| Crystal | System | Method | Remark | Result |
|---|---|---|---|---|
| gaseous NiCpF | name: (cyclopentadienyl)fluoronickel | B2GP-PLYP-D3(BJ)//ωB97X-D3(BJ) | the singlet is spin-contaminated, so the true gap is probably about twice this | electronic energy difference (singlet minus triplet) 0.58 eV |
| gaseous Mo(EtCp)(NO) | name: (ethylcyclopentadienyl)(nitrosyl)molybdenum | PBE0-D3(BJ)//ωB97X-D3(BJ) | a ground state's spin is unsure | electronic energy difference (singlet minus triplet) 0.16 eV; ΔE_elec (quintet − triplet) 0.39 eV |
| gaseous BiPh | name: phenylbismuth | B2GP-PLYP-D3(BJ)//ωB97X-D3(BJ) | the singlet is spin-contaminated, so the true gap is probably about twice this | electronic energy difference (singlet minus triplet) 0.27 eV |
| gaseous Ru(NH2)⁻ | triplet, anion of: amidoruthenium | B2GP-PLYP-D3(BJ)//ωB97X-D3(BJ) | the singlet is spin-contaminated, so the true gap is probably about twice this; a ground state's spin is unsure | electronic energy difference (singlet minus triplet) 0.51 eV |